{"compound": "two-layer PtSSe on ZrS₂ heterostructure in the AbC AcB stacking, with Se-Pt-S sequence from the bottom in the top layer", "system": "stacking sequence read from the bottom up, capital letters denote anions, lattice-matched by strain", "method": "rev-vdW-DF2", "remark": "not checked against measurements", "E_v vs. top-surface vacuum level [eV]": -6.568, "E_CBM w.r.t. the vacuum above the top surface [eV]": -6.191}